First-principles data

r2SCAN meta-GGA gives HfW7 [Im-3m] a magnetic moment of 0.00 Bohr magnetons per atom. r²SCANh predicts that stannite CZSiS [I-42m] has a magnetic moment of 0.00 Bohr magnetons per atom. r²SCAN+D4 gives tetragonal Cl4FSb [I-4] a magnetic moment of 0.00 Bohr magnetons per atom. HSE06 hybrid DFT gives delafossite copper indium oxide a magnetic moment of 0.00 Bohr magnetons per atom. DFT (PBEsol) predicts that Mg2Ni3Sn2 [R3m] has a magnetic moment of 0.00 Bohr magnetons per atom. r2SCAN meta-GGA gives Ba2YNi3O7 [Pmmm] a magnetic moment of 0.02 Bohr magnetons per atom. r²SCAN0 gives Ba2HoNbO6 [Fm-3m] (remark: 4f moments left out) a magnetic moment of 0.00 Bohr magnetons per atom. HSE06 hybrid DFT predicts that orthorhombic ordered Sr0.25Ca0.75O [Cmmm] has a magnetic moment of 0.00 Bohr magnetons per atom. r2SCAN meta-GGA gives triclinic Bi2Na4O5 [P-1] a magnetic moment of 0.00 Bohr magnetons per atom. r2SCAN meta-GGA predicts that orthorhombic Al5Cu5Sc2 [Pmmm] has a magnetic moment of 0.00 Bohr magnetons per atom. r2SCAN meta-GGA predicts that PbTaSe2 [P-6m2] has a magnetic moment of 0.00 Bohr magnetons per atom. r2SCAN meta-GGA predicts that monoclinic AlAu11La [C2/m] has a magnetic moment of 0.00 Bohr magnetons per atom. r2SCAN meta-GGA predicts that tetragonal potassium bromoplatinite [P4/mmm] has a magnetic moment of 0.00 Bohr magnetons per atom. r2SCAN meta-GGA predicts that hexagonal Bi2ReZr6 [P-62m] (remark: the magnetic order is undecided) has a magnetic moment of 0.06 Bohr magnetons per atom. r2SCAN meta-GGA gives Y6N5 [C2/m] a magnetic moment of 0.00 Bohr magnetons per atom. r2SCAN meta-GGA predicts that tetragonal GePt3 [I4/mcm] has a magnetic moment of 0.00 Bohr magnetons per atom. r2SCAN meta-GGA gives MgCu2-type Al2Lu a magnetic moment of 0.00 Bohr magnetons per atom. r²SCAN+U gives Fe2Ti2O7 [C2/m] a magnetic moment of 0.00 Bohr magnetons per atom. r2SCAN meta-GGA predicts that tetragonal AgAlS4Zn2 [I-42m] has a magnetic moment of 0.00 Bohr magnetons per atom. r2SCAN meta-GGA predicts that monoclinic CrFeSi2 [P21] (remark: the magnetic order is undecided) has a magnetic moment of 0.00 Bohr magnetons per atom. r2SCAN meta-GGA predicts that cubic magnesium fluorozirconate has a magnetic moment of 0.00 Bohr magnetons per atom. r²SCANh predicts that HgCd4Te5 [R3m] has a magnetic moment of 0.00 Bohr magnetons per atom. r²SCAN+rVV10 gives monoclinic Ge2O7Sr3 [P21/c] a magnetic moment of 0.00 Bohr magnetons per atom. r2SCAN meta-GGA gives tetragonal strontium ferrate(VI) [I41/a] a magnetic moment of 0.00 Bohr magnetons per atom.